When the (100) facet of K2Au3 [Immm] (7.3-Å-thick slab) is calculated with optB86b-vdW (remark: doubtful), the density of electronic states g(E) within roughly 0.2 eV on either side of the Fermi level is 0.356 states/eV per atom.